DFT results

formula, symmetry, system, theory, remark, result
one F atom replacing one O atom in a-InGaZnO4 at a reduced density of 5.24 g/cm³, -, "relative to half a molecule each of F2 and O2, electron chemical potential at the CBM, O site with original nearest neighbours Ga at 1.80, 1.87 Å and Zn at 1.95 Å", HSE06 hybrid DFT, a learned potential made the glass; not checked against measurements; one site in one model, "defect formation energy, q = +1 -0.63 eV"
symmetric [1-10] tilt grain boundary on the (112) plane of C11b MoSi2 containing Ni in place of Mo, -, solute coverage 4.89 atoms/nm², r2SCAN meta-GGA, the solute changed the boundary's structure, closest Ni-Si approach 2.18 Å; Q_Bader of solute Ni -0.79 e; extra boundary-normal displacement of the grains compared with the clean boundary (positive = expansion) -0.20 Å
oxygen vacancy near the a-Al2O3/a-InGaZnO4 interface, -, "layer: amorphous InGaZnO4, distance from interface 2: 2.5 Å, bonded atoms: 1 Ga + 2 In + 1 Zn", HSE06 hybrid DFT, one site in one model, net spin moment of the cell at charge +2 0.00 μB; shortest Zn-In distance across the vacancy in charge state +2 3.03 Å
fluorine-passivated Si(100)-2×1 surface with a single F on every dimer atom, -, "N atom (bonded to 2 C and Si, and to Si of the surface) of intact adsorbed SiMe3(NMe2), surface coverage 0.85 nm⁻²", r²SCAN ΔSCF on r²SCAN+rVV10 geometries, not checked against measurements, "N 1s binding energy shift vs. N bound to 2 C and Si in gas-phase DMATMS 2.43 eV; N 1s XPS binding energy shift due to initial-state effects, relative to N attached to 2 C and Si in N-(trimethylsilyl)dimethylamine (TMSDMA) vapor 4.44 eV; N 1s binding energy shift due to final-state screening (reference: nitrogen attached to 2 C and one Si in an isolated SiMe3(NMe2) molecule) -2.01 eV"
CH3CH2CH2CH(ads) → CH3CH2CH2C(ads) + H(ads) on the Mo(110) surface, -, -, RPBE//rev-vdW-DF2, -, "forward barrier Ea,fwd, referenced to the adsorbed reactant 0.17 eV"
β-Si3N4(0001) surface terminated with 6.0 OH nm⁻² and 6.0 NH nm⁻², -, "reaction O-H* + Ru(EtCp)2 → O-Ru(EtCp)* + EtCpH (Ru(EtCp)2 = bis(ethylcyclopentadienyl)ruthenium) at a full inhibitor layer of bis(dimethylamino)dimethylsilane (bound by SiMe2(NMe2)2 + H* → SiC4H12N* + C2H7N; 2.0 per nm²), less one molecule per cell,, slab cell with a surface area of 1.50 nm²", r²SCAN+rVV10, "not checked against measurements; from a constrained structure, not a true saddle; the slab has a lower form", "transition-state energy relative to the separated reactants 0.31 eV; surface reaction barrier starting from the adsorbed state 1.46 eV; change in transition-state energy on inhibition, inhibited minus uninhibited, most favourable site on each surface -0.54 eV"
S at the Mo(110)/β-Si3N4(0001) coincidence interface, -, "one solute atom per 1.05 nm², with Si3N4 strained 3.6% and 1.5% to fit a 15:2 surface-cell match at 19.5° rotation", r2SCAN meta-GGA, "not checked against measurements; an idealized interface, with no sites tried inside the Si3N4; the fracture surfaces are metastable; includes a transfer of charge that parted faces wouldn't have", "E_seg^FS, solute from a bulk substitutional site in Mo to the Si3N4 fracture surface (negative = binding) -3.00 eV"
reaction Ru(acac)2(CO)2(g) + 1/3 CH3CH(CH3)OH(g) → Ru(s) + Hacac(g) + 1/3 CH3C(CH3)O(g) + 10/3 CH2CO(g) + 1/3 CO2(g), -, "Hacac: acetylacetone (enol), acac: acetylacetonate", rev-vdW-DF2, "this method missed its lab check, putting depositions too far uphill", reaction energy (electronic) 4.67 eV; reaction free energy at 200 °C with each gas at 1 bar 1.27 eV; reaction free energy at 300 °C with each gas at 1 bar 0.65 eV; reaction free energy at 400 °C with each gas at 1 bar 0.04 eV
hydroxylated (-111) surface of monoclinic HfO2 with 2.3 terminal and 2.3 bridging OH groups per nm², -, surface O atom (bonded to H and Hf; accepting an H bond from O; level with the surface's top heavy atom; one of 3 alike), r²SCAN ΔSCF on r²SCAN+rVV10 geometries, "its lab check passed, but had no case like this", "O 1s BE (vs. E_vac, one-point calibration to experiment) 535.96 eV; O 1s chemical shift referenced to the substrate's own O 1s line 0.75 eV; initial-state contribution to the substrate-referenced oxygen 1s binding-energy shift -0.38 eV; final-state contribution to the O 1s core-level shift relative to the substrate peak 1.13 eV"
"O_i defect in amorphous In-Ga-Zn oxide, cation ratio In:Ga:Zn = 10:1:1", -, site-averaged value, HSE06 hybrid DFT, "a learned potential made the glass; not checked against measurements, and a related check on crystals missed", ε(2-/0) − Ev 1.48 eV
gaseous SiH3(SiMe3), -, name: (trimethylsilyl)silane, r²SCAN-D4//ωB97X-D3(BJ), this method's mean absolute error is over its lab check's limit, IP_vert 9.24 eV
α-quartz silicon dioxide, -, "silicon-site osmium, μ_tot(q = -2) = 2 μB, μ_tot(q = -3) = 3 μB", DD-r²SCAN, an unsure charge correction, mass-weighted displacement ΔQ between charge states -2 and -3 4.20 amu^½ Å; largest single-atom relaxation between charge states -2 and -3 0.38 Å
CHNH adsorbed on Al3Sc(111) exposing both Al and Sc atoms, -, -, rev-vdW-DF2, -, adsorbate N–H bond length 1.03 Å
orthorhombic Hf0.5Zr0.5O2 sandwiched between W(001) electrodes, -, model's only Zr atom bonded to five O in the orthorhombic Hf0.5Zr0.5O2 in a stack, PBEsol on r²SCAN geometries, atoms' shifts narrowly missed their lab check; one small model of the interface; the shift's zero is unsure by a few tenths of an eV, initial-state Zr 3d binding-energy shift (relative to the mean line 3 to 5.5 Å from the metal in the orthorhombic Hf0.5Zr0.5O2) -0.59 eV
amorphous gallium-zinc oxide (1:2 Ga:Zn), -, "H atom (neighbours Zn at 1.62 Å (which has 3 O), Zn at 1.89 Å (3 O), Zn at 2.24 Å (4 O); nearest O at 2.62 and 2.66 Å) at an O vacancy holding one H (charge 0; as H on metal; the missing O was bonded to 1 Ga and 3 Zn; nearest metals Zn at 1.7 Å, Zn at 1.9 Å, Zn at 2.3 Å, Ga at 2.7 Å and Zn at 3.3 Å)", r2SCAN meta-GGA, not checked against measurements; a learned potential made the glass; this form is never the stable one in HSE06, isotropic hyperfine coupling a_iso(¹H) 25.1 MHz; ¹H hyperfine interaction along the principal axis of weakest coupling 23.2 MHz; ¹H hyperfine coupling tensor principal component (intermediate in magnitude) 23.9 MHz; principal value of A(¹H) with the largest magnitude 28.2 MHz
"Cu_Rh in RhSi(011) (structure type MnP, Si termination, depth 0.5 Å)", -, indices refer to a cell with b < a < c, r²SCAN+rVV10 on rescaled rev-vdW-DF2 geometries, the same calculation in rev-vdW-DF2 missed its lab check on pure metals, "substitution energy of Cu for Rh relative to bulk Cu and bulk Rh 1.32 eV; seg. energy (ref. like site at depth 3.3 Å, negative favors this site) -0.26 eV"
bare (110) face of tungsten, -, "MoCl5 adsorbed on a full inhibitor layer of butyltrihydroxysilane (bound by Si(nBu)(OH)3 → SiC4H11O3* + ½ H2; 5.4 per nm²), in-plane cell area 1.48 nm², pressure of the gas 10 Pa", transition-state theory on r²SCAN+rVV10, "not checked against measurements; each molecule is taken to wait as the bound ion; the adsorbed precursor is ionized, so this holds only at about one per cell; with estimated vibrations", "log10 of the equilibrium fractional coverage by the intact molecule at 400 °C, ignoring reactions -0.2"
"one gallium atom on an unsupported, defect-free monolayer of 1H-MoSe2", -, -, RPBE on r²SCAN+rVV10 geometries, not checked against measurements, barrier to cross the sheet from its landing position 3.53 eV
perovskite polymorph of SrTiO3, -, "coherent (001) epilayer on SrVO3 substrate, SG I4cm", r²SCAN+rVV10, not checked against measurements, O-projected weight of the valence band edge 0.97; Ti-projected weight of the conduction band edge 0.95
In–I bond cleavage on electron attachment to gas-phase InI giving I⁻ and neutral In, -, -, r²SCAN-D4//ωB97X-D3(BJ), not checked against measurements, thermochemical onset at 0 K 0.26 eV
"vacancy-compensated Pb-doped Pca2₁ HfO2, Pb on 9.38% of cation sites and vacancies on 4.69% of O sites", -, "unstressed, one Hf29Pb3O61 SQS, uniform polarization inversion, SA-type oxygen displacement across the cation planes, Pbcm structure on the path", r2SCAN meta-GGA, not checked against measurements, "ferroelectric switching energy barrier 140.1 meV per formula unit; end-point energy difference of the switching path (final minus initial) at fixed dopant arrangement 1.2 meV per formula unit; spontaneous polarisation along c, taken as half the switched charge 64.9 μC/cm2"
Re segregant at the Al-terminated Mo(110)/α-Al2O3(0001) coincidence interface, -, "one solute atom per 0.77 nm², with Al2O3 strained 2.4% and -3.9% to fit a 11:4 surface-cell match at 7.1° rotation", r2SCAN meta-GGA, "this method missed its lab check; an idealized interface, with no sites tried inside the Al2O3; the cell's two interfaces act on each other across the thin layer", "free-surface minus interface segregation energy per solute atom (Rice-Wang, negative = embrittling), with the solute on the Mo fracture surface 0.17 eV; solute-induced change in work of separation, with the solute on the Mo side after fracture 0.04 J/m^2"
the reaction CHOH* → HCO* + H* on Si-terminated TaSi2(10-12), -, -, harmonic transition-state theory on RPBE//rev-vdW-DF2, the surface itself rearranges, "log10 of the rate constant of the forward reaction in s⁻¹ at 200 °C 9.4; log10 of the rate constant of the forward reaction in s⁻¹ at 300 °C 10.0; log10 of the rate constant of the forward reaction in s⁻¹ at 400 °C 10.5; 300 °C reverse rate constant per site at unit coverages, log10(k/s⁻¹) 4.8"
hexagonal boron nitride, -, "boron-site carbon, at the measured lattice, charge +1, atom: N with 1 C at 1.37 Å and 2 B at 1.49 Å, 1.4 Å from the defect", r²SCAN ΔSCF, such values missed their lab check, "N 1s BE shift vs. pristine crystal 2.63 eV; N 1s BE shift due to initial-state effects, relative to the perfect lattice 2.78 eV; ΔEB(N 1s) due to final-state effects (vs. the pristine host) -0.15 eV"
"amorphous Al2O3 with 7.2 OH per nm², carrying the product of O-H* + Ru(PhEt)(Et-chd) → O-Ru(PhEt)(Et-chd·H)*", -, "reaction Ru(PhEt)(Et-chd·H)* + H2 → RuH(PhEt)* + Et-chd·H2, 1.11 nm² cell", rev-vdW-DF2//r²SCAN+rVV10, not checked against measurements; one patch of a glass that a learned potential made; the slab has a lower form, "reaction energy from the separated reactants to the adsorbed products -0.95 eV; reaction energy from the separated reactants to the separated products -0.83 eV; byproduct desorption energy, E_des 0.12 eV"
HfO2 with the monoclinic P21/c structure and dual cation substitution by La (3.12%) and Nb (3.12%), -, "fully relaxed Hf30LaNbO64 supercell, one special quasi-random structure", r²SCAN+rVV10, not checked against measurements, minimum pseudocubic lattice parameter 5.106 Å; intermediate axis length of the pseudocubic unit cell 5.202 Å; longest pseudocubic lattice parameter 5.262 Å
rhombohedral aluminum trifluoride, -, "aluminum-site zinc, using elemental reference phases for the atomic chemical potentials", HSE06 hybrid DFT, a lower state may be missing; not checked against measurements, midgap formation energy 5.77 eV; q minimizing the formation energy E_f(q) at EF = Eg/2 above the VBM -1 e; formation energy at the VBM for charge state +1 8.77 eV; formation energy at the VBM for charge state 0 9.22 eV; formation energy at the VBM for charge state -1 11.04 eV
TiO2 in the rutile structure with Dy on 2 of the Ti sites and 1 O site left vacant in 12 formula units, -, "most stable configuration found, cell and ions fully relaxed, P1 symmetry, ideal rutile axes (a ≤ b)", DFT-LDA, the same calculation in PBEsol on the r2SCAN+rVV10 structure missed its lab check; the rutile cell is partly reconstructed; the rutile cell can't hold a distortion that may lower it, optical dielectric constant along the a axis 6.09; ion-clamped dielectric constant along b 6.06; ε∞ (E ∥ c) 6.73
"O/TiN(111) (1 ML in bulk-continuation N sites, 1/3 of the O present as OH)", -, "F atom (bonded to Ti of the surface) of adsorbed atomic F, surface coverage 1.08 nm⁻²", PBEsol ΔSCF on r²SCAN+rVV10 geometries, "its lab check passed, but had no case like this; an idealized termination; a bond of the surface opens; the hole is probably overscreened in this small cell", BE(F 1s) relative to the Fermi edge with single-line experimental calibration 685.24 eV
Sr⁺ + H⁻ ion-pair channel in gas-phase electron–SrH collisions, -, -, CCSD(T)//ωB97X-D3(BJ), not checked against measurements, thermochemical onset at 0 K 6.59 eV
bare (111) face of copper, -, "reaction Si(nBu)(OH)3 → C4H11O3Si* + H* (by O-H scission; Si(nBu)(OH)3 = butyltrihydroxysilane), slab cell with a surface area of 0.88 nm²", r²SCAN+rVV10, not checked against measurements, reaction energy from the separated reactants to the adsorbed products -1.49 eV
hexagonal AlN (aluminium nitride), P63mc, "wurtzite, (10-11)[-12-10] shear, all other stress components relaxed", r2SCAN meta-GGA, -, elastic strain energy per atom at a shear strain of 1.4% 0.8 meV atom⁻¹; elastic strain energy per atom at a shear strain of 3.5% 5.3 meV atom⁻¹; elastic strain energy per atom at a shear strain of 7% 20.9 meV atom⁻¹; elastic strain energy per atom at a shear strain of 10.5% 46.4 meV atom⁻¹; elastic strain energy per atom at a shear strain of 14% 80.8 meV atom⁻¹; elastic strain energy per atom at a shear strain of 17.5% 123.1 meV atom⁻¹